formula & space group & theory & abs(C$_{Q}$) for Zn [MHz] & maximum zinc nuclear quadrupole resonance (NQR) frequency [MHz] \\
\hline
C$_{21}$H$_{48}$N$_{3}$NaZn & P1 & r2SCAN+rVV10 & 74.7 & 21.8 \\